Calculated properties

With r2SCAN, we obtain for an O atom (bonded to 4 Zn; 3.48 Å from the defect) at an O vacancy (charge +2; the missing O was bonded to 1 Ga and 2 Zn; nearest metals Zn at 1.9 Å, Zn at 2.1 Å, Ga at 2.6 Å, Ga at 3.1 Å and Zn at 3.2 Å) in amorphous In-Ga-Zn oxide (In:Ga:Zn = 1:1:2) (remark: not checked against measurements; a learned potential made the glass; without the cell's charged background, about 0.2 eV higher per unit of positive charge; with the core hole its sign may differ) an initial-state O 1s core-level shift (CLS) from the mean O binding energy in the defect-free film of 0.51 eV and a change in the atom's initial-state O 1s binding energy on introducing the defect of 0.36 eV.

Calculations on MoF6 + Al(CH3)3 → Mo(CH3)F5 + Al(CH3)2F (gas-phase ligand exchange) with transition-state theory with Eckart tunneling on ωB97M-V//ωB97X-D3(BJ) (remark: not checked against measurements) yield a base-10 logarithm of the limiting high-pressure rate constant k∞ in cm³ molecule⁻¹ s⁻¹ at 100 °C of -16.1, a base-10 logarithm of the limiting high-pressure rate constant k∞ in cm³ molecule⁻¹ s⁻¹ at 200 °C of -15.7, a base-10 logarithm of the limiting high-pressure rate constant k∞ in cm³ molecule⁻¹ s⁻¹ at 300 °C of -15.4 and a base-10 logarithm of the limiting high-pressure rate constant k∞ in cm³ molecule⁻¹ s⁻¹ at 400 °C of -15.2.

Calculations on the reaction Hf(MeCp)2Me2 → HfC13H15* + H* + H* + CH3* (in which further bonds part too; Hf(MeCp)2Me2 = dimethylbis(methylcyclopentadienyl)hafnium) on clean tungsten (110) surface (10 Pa gas pressure, 1.13 nm² cell) with transition-state theory on rev-vdW-DF2//r²SCAN+rVV10 (remark: this method missed its lab check on sticking probabilities; a higher saddle may lie on the way; crowded by its periodic images; other bonds change too; with estimated vibrations) yield a log10(k_−1/s⁻¹) for the reverse step at 250 °C of -11.0 and a log10 of the fraction of impinging molecules that react at 250 °C of 0.0.

With HISS, we obtain for Pt incorporated on the Si sublattice (PtSi) in low quartz (SiO2) (net spin moment: 1 μB for charge +1, 2 μB for charge 0) (remark: the spin is unsure; a lower electronic state was found; such barriers missed their lab check, and real ones can be far lower) a non-radiative hole-capture barrier by Marcus theory, starting from charge state 0 of 0.04 eV.